Crystal; Space group; System; Functional; Net spin moment of the cell [μB]; Largest spin moment on one atom [μB]
BaO₈Cl₂; Fddd; fluorine at the oxygen position (2-fold site), 1/32 substitution; r2SCAN+D4; 1; 0.319